Calculated properties

Ca2ZnO3 [No. 36] was studied in r2SCAN, where its splitting between the lowest and next conduction bands at the conduction band minimum equals 1.71 eV, its minimum splitting between the top two valence bands near the VBM equals 0.03 eV, its hole effective mass in the lightest direction equals 0.81 m0, its absolute VBM offset between spin channels equals 0.00 eV and its splitting between the top two valence bands at the VBM equals 0.40 eV. Within r²SCAN+rVV10, aluminum arsenate (AlAsO4) [No. 109] is found to have a splitting between the lowest and next conduction bands at the conduction band minimum of 2.90 eV, a minimum splitting between the top two valence bands near the VBM of 0.57 eV, a hole effective mass in the lightest direction of 1.25 m0, a mh* along the heaviest direction of 1.93 m0, an absolute VBM offset between spin channels of 0.00 eV and a splitting between the top two valence bands at the VBM of 0.64 eV. calcium peroxide (CaO2) [No. 205] was studied in r2SCAN, where its splitting between the lowest and next conduction bands at the conduction band minimum equals 0.00 eV, its minimum splitting between the top two valence bands near the VBM equals 0.00 eV, its hole effective mass in the lightest direction equals 3.06 m0, its mh* along the heaviest direction equals 3.06 m0, its absolute VBM offset between spin channels equals 0.00 eV and its splitting between the top two valence bands at the VBM equals 0.00 eV. Within r²SCAN+rVV10, Sb(SO4)F3 [No. 198] is found to have a splitting between the lowest and next conduction bands at the conduction band minimum of 1.18 eV, a minimum splitting between the top two valence bands near the VBM of 0.00 eV, an absolute VBM offset between spin channels of 0.00 eV and a splitting between the top two valence bands at the VBM of 0.00 eV. Within r2SCAN, Mg15ZnS16 [No. 111] is found to have a splitting between the lowest and next conduction bands at the conduction band minimum of 0.25 eV, a minimum splitting between the top two valence bands near the VBM of 0.00 eV, a hole effective mass in the lightest direction of 1.75 m0, a mh* along the heaviest direction of 1.92 m0, an absolute VBM offset between spin channels of 0.00 eV and a splitting between the top two valence bands at the VBM of 0.00 eV. Within r2SCAN, alpha-GaO(OH) [Pnma] is found to have a splitting between the lowest and next conduction bands at the conduction band minimum of 2.50 eV, a minimum splitting between the top two valence bands near the VBM of 0.00 eV, a hole effective mass in the lightest direction of 3.60 m0, a mh* along the heaviest direction of 4.81 m0, an absolute VBM offset between spin channels of 0.00 eV and a splitting between the top two valence bands at the VBM of 0.22 eV. AlSiO2(AsO4) [No. 19] was studied in r²SCAN+rVV10, where its splitting between the lowest and next conduction bands at the conduction band minimum equals 0.65 eV, its minimum splitting between the top two valence bands near the VBM equals 0.00 eV, its hole effective mass in the lightest direction equals 9.34 m0, its mh* along the heaviest direction equals 49.86 m0, its absolute VBM offset between spin channels equals 0.00 eV and its splitting between the top two valence bands at the VBM equals 0.03 eV. BeSiB2N4 [No. 31] was studied in r2SCAN, where its splitting between the lowest and next conduction bands at the conduction band minimum equals 1.16 eV, its minimum splitting between the top two valence bands near the VBM equals 0.17 eV, its hole effective mass in the lightest direction equals 0.46 m0, its mh* along the heaviest direction equals 3.14 m0, its absolute VBM offset between spin channels equals 0.00 eV and its splitting between the top two valence bands at the VBM equals 0.25 eV. Na2SrTeI2 [No. 59] was studied in r²SCAN+rVV10, where its splitting between the lowest and next conduction bands at the conduction band minimum equals 0.03 eV, its minimum splitting between the top two valence bands near the VBM equals 0.16 eV, its hole effective mass in the lightest direction equals 0.39 m0, its absolute VBM offset between spin channels equals 0.00 eV and its splitting between the top two valence bands at the VBM equals 0.20 eV. GaAlAs2O8 [No. 162] was studied in r²SCAN+rVV10, where its splitting between the lowest and next conduction bands at the conduction band minimum equals 2.46 eV, its minimum splitting between the top two valence bands near the VBM equals 0.00 eV, its hole effective mass in the lightest direction equals 1.66 m0, its mh* along the heaviest direction equals 13.27 m0, its absolute VBM offset between spin channels equals 0.00 eV and its splitting between the top two valence bands at the VBM equals 0.10 eV. Within r2SCAN, Cu3GaAl10O18 [No. 1] is found to have a splitting between the lowest and next conduction bands at the conduction band minimum of 1.00 eV, a minimum splitting between the top two valence bands near the VBM of 0.00 eV, a hole effective mass in the lightest direction of 2.21 m0, an absolute VBM offset between spin channels of 0.00 eV and a splitting between the top two valence bands at the VBM of 0.00 eV. Within r2SCAN, lithium thiogallate (LiGaS2) [No. 156] is found to have a splitting between the lowest and next conduction bands at the conduction band minimum of 4.04 eV, a minimum splitting between the top two valence bands near the VBM of 0.00 eV, a hole effective mass in the lightest direction of 1.23 m0, an absolute VBM offset between spin channels of 0.00 eV and a splitting between the top two valence bands at the VBM of 0.00 eV.